Calculated properties

an isolated pair of neutral P and Mo atoms, lowest electronic state found, relative to the separate atoms
functional: scalar-relativistic PBE0
remark: not checked against measurements
potential energy of interaction with the atoms 1.1 Å apart: 68.05 eV
potential energy of interaction with the atoms 1.2 Å apart: 42.81 eV
potential energy of interaction with the atoms 1.3 Å apart: 26.62 eV
potential energy of interaction with the atoms 1.4 Å apart: 15.67 eV
potential energy of interaction with the atoms 1.5 Å apart: 8.427 eV
potential energy of interaction with the atoms 1.6 Å apart: 3.677 eV

the reaction SiC* → C* + Si* on Mo(321)
functional: rev-vdW-DF2
remark: not checked against measurements
reaction energy with each species adsorbed separately: 0.04 eV